Zn2Ta2VO8 (C2/c) by HSE06 -> computed direct gap Eg^dir 2.45 eV, volumetric mass density 7.51 g/cm3, formation energy with respect to competing phases 37 meV/atom
Ca2TiO4 (I4/mmm) by r2SCAN -> E_form -3.36 eV atom⁻¹
Li₂CuGa₃ (C2/c) by r2SCAN -> E_form -0.26 eV atom⁻¹
Ca₄(CN₂)N₂ (Pnma) by r²SCAN+rVV10 -> shear modulus 31 GPa, modulus of elasticity 82 GPa
LuMoO₄ (P1̄) by r2SCAN -> shear modulus 60 GPa, modulus of elasticity 152 GPa
alacranite (As8S9) (P2/c), (010) surface by r²SCAN+rVV10 -> surface energy 0.21 J/m^2
Zr3GaC2 (P63/mmc), (0001) surface by r2SCAN -> surface energy 1.92 J/m^2
beta-LiAl (Fd-3m), (110) surface by r2SCAN -> work function φ 4.09 eV
Nb6PdPt (Pm-3), (201) surface by r2SCAN -> surface energy 2.56 J/m^2
MgRuSn2 (Fm-3m) by r2SCAN -> magnetic moment per atom 0.00 μ_B/atom
Sr₃Cu₈Sn₄(112̄0) surface (P6₃mc) by r2SCAN -> surface energy 0.90 J/m^2
LaAu4Zn6 (P-6m2), (11-21) surface by r2SCAN -> work function φ 4.11 eV
Sc₅HfC₄ (C2/m), He interstitial by r2SCAN -> net spin moment change of the simulation cell after inserting one helium atom -2.18 Bohr magnetons
Cd₂ZnSe₂S (Imm2) by HSE06 -> computed direct gap Eg^dir 1.76 eV, computed electronic band gap Eg with SOC included 1.69 eV
B3 MgSe, substitutional Br on the Se site by a hydrogen-like model (on r²SCAN+rVV10's band mass) (remark: a hydrogen-like estimate) -> depth of the donor charge transition level from the CBM 0.07 eV, ionization energy of the deepest defect level, measured from the nearer band edge 0.07 eV
ottemannite Sn2S3 (Pnma) by an optimally tuned hybrid (PBE-based, with a spin-orbit correction) -> computed optimally tuned hybrid-functional separation between the lowest direct gap and the fundamental gap 0.07 eV
Pb₂Zr₃S₈(100) surface (C2/m) by r2SCAN -> surface energy 0.18 J/m^2
Ho2Nb3Si4 (P21/c), (100) surface by r2SCAN -> surface energy 1.74 J/m^2
Hf₄Al₃(213̄1) surface (P6/mmm) by r2SCAN -> surface energy 2.15 J/m^2
AlCrO3 (P21/m) by r²SCAN+U+rVV10 -> shear modulus 81 GPa, modulus of elasticity 208 GPa
Ca₃Cu₄(011) surface (Cmcm) by r2SCAN -> work function φ 2.77 eV
GdSeI (Pmmn) by HSE06 -> computed band gap Eg 3.26 eV
Ca₉Pb₃O₂ (P3̄m1) by r2SCAN -> bulk modulus B 46 GPa
Dy₂NiSb₄ (P4̄m2) by r²SCAN+rVV10 -> bulk modulus B 80 GPa
Y₂Co₂Zn (Immm) by r2SCAN -> E_form -0.18 eV atom⁻¹
FeCo₇ (Fm3̄m) by r2SCAN -> lowest E_f (antisite pair) 0.05 eV
hexagonal BaCoO₃ by r2SCAN (remark: the magnetic order is undecided) -> magnetic moment per atom 0.20 μ_B/atom
Ag2MgSiTe4 (I-4) by TASK -> computed Eg^dir − Eg (TASK) 0.04 eV
double perovskite Ca₂ScSbO₆ by HSE06 -> computed direct gap Eg^dir 5.98 eV, computed electronic band gap Eg with SOC included 5.79 eV
double perovskite Ba₂InTaO₆(110) surface by the study of adsorption in HSE06 (starting from r²SCAN's structures) -> E_ads(H) from HSE06 -1.173 eV
ErFe₂Si₂ (I4/mmm) by r2SCAN -> volumetric mass density 7.28 g/cm3, formation energy with respect to competing phases -50 meV/atom, density of states at the Fermi level 0.28 per eV per atom
Ta₂Ni₅(100) surface (Ibam) by r2SCAN (remark: on (100), next to Ni and Ta) -> r2SCAN final-state (FS) energy of CH₄ split into neighbouring adsorbates -0.81 eV